DFT results

Formula & Case & Functional & Remark & Result \\
\hline
SiOCH, modeled as methylated amorphous SiO₂ with 2.8 Si-CH₃ and 1.4 OH per nm² & reaction O-[C3H9Si]* + Mn(iPr-amd)2 → O-Mn(iPr-amd)* + [C3H9Si]iPr-amd (Mn(iPr-amd)2 = bis(N,N'-diisopropylacetamidinato)manganese) at a full inhibitor layer of (dimethylamino)trimethylsilane (bound by SiMe3(NMe2) + H* → SiC3H9* + C2H7N; 0.7 per nm²), 1.45 nm² cell, gas at 10 Pa & transition-state theory on optB88-vdW//r2SCAN+rVV10 & not checked against measurements; one patch of a glass that a learned potential made; the slab may have a lower form; with estimated vibrations & log10 of the site-normalized net reaction rate in s⁻¹ at 150 °C, with competing channels neglected -18.1; log10 of the site-normalized net reaction rate in s⁻¹ at 250 °C, with competing channels neglected -15.8; log10 of the site-normalized net reaction rate in s⁻¹ at 350 °C, with competing channels neglected -14.3 \\
amorphous HfO₂ with 6.7 OH/nm² & reaction O-H* + ZrCl4 → O-ZrCl3* + HCl at a full inhibitor layer of aniline (bound by aniline + OH* → C6H6N* + H2O; 4.2 per nm²), 1.19 nm² cell, gas at 10 Pa & transition-state theory on rev-vdW-DF2//r2SCAN+rVV10 & not checked against measurements; one patch of a glass that a learned potential made; with estimated vibrations & log10 of the site-normalized net reaction rate in s⁻¹ at 150 °C, with competing channels neglected -11.4; log10 of the site-normalized net reaction rate in s⁻¹ at 250 °C, with competing channels neglected -9.6; log10 of the site-normalized net reaction rate in s⁻¹ at 350 °C, with competing channels neglected -8.3 \\
bare Cu(111) slab & reaction Si2Cl6 → Si(SiCl3)Cl2* + Cl* at a full inhibitor layer of aniline (bound by aniline → C6H6N* + ½ H2; 5.4 per nm²), less one molecule per cell,, 1.48 nm² cell, gas at 10 Pa & transition-state theory on optB88-vdW//r2SCAN+rVV10 & not checked against measurements; the product can fall back, so it assumes a further step that takes 1 s; with estimated vibrations & log10 of the site-normalized net reaction rate in s⁻¹ at 250 °C, with competing channels neglected -13.5; log10 of the site-normalized net reaction rate in s⁻¹ at 400 °C, with competing channels neglected -10.5; log10 of the site-normalized net reaction rate in s⁻¹ at 550 °C, with competing channels neglected -9.4 \\
bare TiN(100) & reaction Mn(EtCp)2 → Mn(EtCp)* + EtCp* (Mn(EtCp)2 = bis(ethylcyclopentadienyl)manganese), 1.16 nm² cell, gas at 10 Pa & transition-state theory on rev-vdW-DF2//r2SCAN+rVV10 & this method missed its lab check on sticking probabilities; a higher saddle may lie on the way; a lower path may exist; a structure isn't fully relaxed; crowded by its periodic images; the adsorbed molecule has a nearly broken bond; the gas's spin state is unsure; the product can fall back, so it assumes a further step that takes 1 s & log10 of the site-normalized net reaction rate in s⁻¹ at 150 °C, with competing channels neglected 4.2; log10 of the site-normalized net reaction rate in s⁻¹ at 250 °C, with competing channels neglected 4.2; log10 of the site-normalized net reaction rate in s⁻¹ at 350 °C, with competing channels neglected 4.1; log10 of the site-normalized net reaction rate in s⁻¹ at 450 °C, with competing channels neglected 4.0 \\
amorphous Al₂O₃ with 7.2 OH/nm² & reaction SiPh(OMe)3 → SiPh(OMe)2* + OMe* (with one of the surface's OH pulled off it and onto the Si, so that the unit has no bond to the surface; SiPh(OMe)3 = trimethoxy(phenyl)silane), 2.22 nm² cell, gas at 10 Pa & transition-state theory on ωB97M-V//r2SCAN+rVV10 & r2SCAN+rVV10 missed its lab check on sticking probabilities; a higher saddle may lie on the way; a product has no bond to the surface, and might desorb; one patch of a glass that a learned potential made; the product can fall back, so it assumes a further step that takes 1 s; the slab has a lower form; with estimated vibrations & log10 of the site-normalized net reaction rate in s⁻¹ at 150 °C, with competing channels neglected -7.0; log10 of the site-normalized net reaction rate in s⁻¹ at 250 °C, with competing channels neglected -6.4; log10 of the site-normalized net reaction rate in s⁻¹ at 350 °C, with competing channels neglected -8.0; log10 of the site-normalized net reaction rate in s⁻¹ at 450 °C, with competing channels neglected -9.2 \\
W(110) with a (2×1) overlayer of 0.5 ML O in threefold hollow sites & reaction Hf(NMe2)4 → Hf(NMe2)3* + NMe2* (Hf(NMe2)4 = tetrakis(dimethylamido)hafnium) at a full inhibitor layer of butanethiol (bound by BuSH → C4H9S* + ½ H2; 5.3 per nm²), 1.70 nm² cell, gas at 10 Pa & transition-state theory on r2SCAN+rVV10 & not checked against measurements; from a constrained structure, not a true saddle; the final products' energy is unknown; with estimated vibrations & log10 of the site-normalized net reaction rate in s⁻¹ at 150 °C, with competing channels neglected -77.1; log10 of the site-normalized net reaction rate in s⁻¹ at 250 °C, with competing channels neglected -63.7; log10 of the site-normalized net reaction rate in s⁻¹ at 350 °C, with competing channels neglected -54.6 \\
amorphous Si₃N₄ with surface densities of 4.3 NH₂ and 4.3 NH per nm² & reaction [C8H17O3P]H* + HfCl4 → [C8H17O3P]HfCl3* + HCl at a full inhibitor layer of octylphosphonic acid (bound by OctPO3H2 + NH2* → PC8H18O3* + NH3; 4.3 per nm²), less one molecule per cell,, 1.16 nm² cell, gas at 10 Pa & transition-state theory on rev-vdW-DF2//r2SCAN+rVV10 & not checked against measurements; a chelated product may be lower; from a constrained structure, not a true saddle; its edge-sharing tetrahedra may be unusually reactive; one patch of a glass that a learned potential made; the reference layer relaxed to a lower form; the separated products may be too high; the slab has a lower form; the top may be a constrained point on the way into the layer; with estimated vibrations & log10 of the site-normalized net reaction rate in s⁻¹ at 150 °C, with competing channels neglected -1.5; log10 of the site-normalized net reaction rate in s⁻¹ at 250 °C, with competing channels neglected -1.3; log10 of the site-normalized net reaction rate in s⁻¹ at 350 °C, with competing channels neglected -1.2 \\
OH-terminated wz-CoO(0001), 5.7 bridge-bonded OH per nm², a model for cobalt's native oxide & reaction Ru(tmm)(CO)3 → C7H5O3Ru* + H* (by C-H scission; Ru(tmm)(CO)3 = tricarbonyl(trimethylenemethane)ruthenium) at a full inhibitor layer of butanethiol (bound by BuSH + OH* → C4H9S* + H2O; 5.7 per nm²), 1.40 nm² cell, gas at 10 Pa & transition-state theory on r2SCAN+rVV10 & not checked against measurements; a structure isn't fully relaxed; from a constrained structure, not a true saddle; the final products' energy is unknown; with estimated vibrations & log10 of the site-normalized net reaction rate in s⁻¹ at 150 °C, with competing channels neglected -73.4; log10 of the site-normalized net reaction rate in s⁻¹ at 250 °C, with competing channels neglected -59.5; log10 of the site-normalized net reaction rate in s⁻¹ at 350 °C, with competing channels neglected -50.0 \\
bare Rh(111) slab & reaction HfCl4 → HfCl3* + Cl* at a full inhibitor layer of butanethiol (bound by BuSH → C4H9S* + ½ H2; 7.0 per nm²), 0.99 nm² cell, gas at 10 Pa & transition-state theory on optB88-vdW//r2SCAN+rVV10 & not checked against measurements; a surface atom is drawn up, over an unknown barrier; from a constrained structure, not a true saddle; its electronic state is in doubt; r2SCAN+rVV10's magnetism here may be an artefact; the final products' energy is unknown; the top may be a constrained point on the way into the layer; with estimated vibrations & log10 of the site-normalized net reaction rate in s⁻¹ at 150 °C, with competing channels neglected -59.3; log10 of the site-normalized net reaction rate in s⁻¹ at 250 °C, with competing channels neglected -48.1; log10 of the site-normalized net reaction rate in s⁻¹ at 350 °C, with competing channels neglected -40.4 \\
bare Ru(0001) & reaction NiCp2 → C10H9Ni* + H* (by C-H scission; NiCp2 = bis(cyclopentadienyl)nickel) at a full inhibitor layer of (dimethylamino)trimethylsilane (bound by SiMe3(NMe2) → SiC5H14N* + ½ H2; 1.9 per nm²), less one molecule per cell,, 1.57 nm² cell, gas at 10 Pa & transition-state theory on optB88-vdW//r2SCAN+rVV10 & not checked against measurements; a higher saddle may lie on the way; with estimated vibrations & log10 of the site-normalized net reaction rate in s⁻¹ at 150 °C, with competing channels neglected 0.3; log10 of the site-normalized net reaction rate in s⁻¹ at 250 °C, with competing channels neglected 2.7; log10 of the site-normalized net reaction rate in s⁻¹ at 350 °C, with competing channels neglected 4.0 \\
θ-TaN(0001) terminated by a full layer of NH at the next N sites & reaction N-H* + MoO2Cl2 → N-MoO2Cl* + HCl, 0.89 nm² cell, gas at 10 Pa & transition-state theory on optB88-vdW//r2SCAN+rVV10 & r2SCAN+rVV10 missed its lab check on sticking probabilities; a structure isn't fully relaxed; crowded by its periodic images; its electronic state is in doubt; the adsorbed molecule is an ion; with estimated vibrations & log10 of the site-normalized net reaction rate in s⁻¹ at 150 °C, with competing channels neglected -3.0; log10 of the site-normalized net reaction rate in s⁻¹ at 250 °C, with competing channels neglected -2.5; log10 of the site-normalized net reaction rate in s⁻¹ at 350 °C, with competing channels neglected -2.2; log10 of the site-normalized net reaction rate in s⁻¹ at 450 °C, with competing channels neglected -1.9 \\
native copper oxide modeled as Cu₂O(100) with 5.6 bridging OH nm⁻² & reaction O-H* + MoO2(acac)2 → O-MoO2(acac)* + Hacac (MoO2(acac)2 = bis(acetylacetonato)dioxomolybdenum), 1.43 nm² cell, gas at 10 Pa & transition-state theory on r2SCAN+rVV10 & this method missed its lab check on sticking probabilities; a lower path may exist; a structure isn't fully relaxed; crowded by its periodic images; the saddle covers only part of the step & log10 of the site-normalized net reaction rate in s⁻¹ at 150 °C, with competing channels neglected 3.9; log10 of the site-normalized net reaction rate in s⁻¹ at 250 °C, with competing channels neglected 4.0; log10 of the site-normalized net reaction rate in s⁻¹ at 350 °C, with competing channels neglected 3.4; log10 of the site-normalized net reaction rate in s⁻¹ at 450 °C, with competing channels neglected 2.5 \\